Simulation summary

K6OSI2 [Fm-3m, No. 225] was studied in SCAN+rVV10, where its formation energy equals -1.48 eV atom⁻¹.